When an As atom occupying a Ga lattice site in α-Ga2O3 [R-3c] (neutral, 1e20 defects/cm³) is calculated with HSE06 (partly with r2SCAN force constants) + T-matrix and Boltzmann transport (remark: the same calculation in r2SCAN missed its lab check), the mean rate of pure mass-difference scattering of phonons by defects at 1.5 THz is 0.0015 ns⁻¹, the mean rate of pure mass-difference scattering of phonons by defects at 2 THz is 0.0054 ns⁻¹, the mean rate of pure mass-difference scattering of phonons by defects at 3 THz is 0.044 ns⁻¹, the mean rate of pure mass-difference scattering of phonons by defects at 4 THz is 0.33 ns⁻¹, the mean rate of pure mass-difference scattering of phonons by defects at 6 THz is 0.51 ns⁻¹ and the mean rate of pure mass-difference scattering of phonons by defects at 8 THz is 0.65 ns⁻¹. When clean alpha-phase Al2O3(0001) substrate after SnCl4 adsorption (coverage 0.73 per nm², reacted: split into SnCl3 (on Al and O) and Cl (on Al), 1 Sn-Cl bond opened) is calculated with RPBE-D3//r2SCAN+rVV10 (remark: not checked against measurements; other products may be lower), the reactive adsorption energy relative to the gas-phase molecule (negative = exothermic) is -3.52 eV. When the reaction Ru(tmm)(CO)3* → Ru(tmm)(CO)2* + CO* on Ru(0001) (tmm: trimethylenemethane) is calculated with r2SCAN+rVV10//rev-vdW-DF2 (remark: this method puts whole depositions too far uphill), the ΔrE for separately adsorbed species is -0.80 eV. We ran r2SCAN+rVV10 on one Ti atom on free-standing monolayer 1H-MoS2 with O in place of one S of the upper face (where it lands from below) (remark: this method missed its lab check) and found that its z coordinate relative to the sheet's mid-plane is -2.98 angstrom. When the cell's unreacted O-H bonds (3, held in place) around the step O-HfCl3* + N2H4 → O-HfCl2(NHNH2)* + HCl (earlier: HfCl4 binds at O-H and loses Cl as HCl) on (101)-oriented alpha-cristobalite SiO2 with 4.9 Q3 Si-OH surface sites per nm² (1.6 nm² cell) is calculated with PBEsol Born charges (remark: not checked against measurements; the product may have lower forms; rough, from few k-points), the total integrated IR intensity of their stretching bands after the step (out-of-plane polarization) is 31 km/mol. When a Br atom (bonded to Hf, and to Mo of the surface) of intact adsorbed HfBr4 on Mo(110)-(2×1) with 0.5 ML of O in threefold hollow sites (coverage 0.89 per nm²) is calculated with RPBE ΔSCF on r2SCAN+rVV10 geometries (remark: its lab check passed, but had no case like this; partly dissociated, with a bond stretched by over 18%), the binding energy Eb of the bromine 3d5/2 level with respect to the Fermi energy after calibration to one experimental line is 69.22 eV. We ran HSE06 on r2SCAN+rVV10 geometries on hexagonal wurtzite ZnO ((0001) film at -1% biaxial strain, lowest unconstrained path found for polarization reversal in 48 formula units) (remark: not checked against measurements) and found that its polarisation switching barrier is 64.0 meV per formula unit. When the complex formed by a C atom occupying a Si lattice site and a P atom occupying a Si lattice site in beta-Si3N4 (charge -3, atom: P with 3 N at 1.53 to 1.72 Å and 1 C at 1.79 Å, part of the defect) is calculated with r2SCAN, the ground-state Bader charge of P is 3.29 e. When the gas-phase dissociative electron attachment e⁻ + Ti(vinyl)(OMe)3 → Ti(vinyl)(OMe)2⁻ + OCH3 is calculated with B2GP-PLYP-D3(BJ)//ωB97X-D3(BJ) (remark: not checked against measurements; a ground state's spin is unsure), the minimum energy thermochemically required for the reaction at 0 K is 4.19 eV. We ran harmonic transition-state theory on RPBE//rev-vdW-DF2 on CCCC* → 2 C2* on Si-terminated TaSi2(10-12) and found that its log10 k_fwd (s⁻¹) at 200 °C is -1.6, its log10 k_fwd (s⁻¹) at 300 °C is 1.1, its log10 k_fwd (s⁻¹) at 400 °C is 2.9 and its log10(k_rev/s⁻¹) at 300 °C, per site at unit coverages is 7.4. In the lab, Sr (P63/mmc) shows a = 4.32, c = 7.06 Å (β (hcp), high-temperature phase). When hcp Sr [P63/mmc] is calculated with RPBE, the lattice parameter along the a axis is 4.353 angstrom and the c-axis lattice parameter is 7.157 angstrom. When the reaction CH3* + H* → CH4(g) (recombinative desorption) at two neighbouring atoms of a step's edge (Ge-CH3 and Ge-H) on stepped Si(001)-(2×1) with nonrebonded SB steps, H-terminated except at the reaction site (4.73 nm² cell) is calculated with r2SCAN+rVV10, the R(C-H) in the transition-state geometry, new bond is 1.40 angstrom, the d(Ge–C) at the TS (bond cleaved) is 2.24 angstrom, the d(Ge–H) at the TS (bond cleaved) is 1.90 angstrom and the lower bound on the TS imaginary frequency is 1261 1/cm.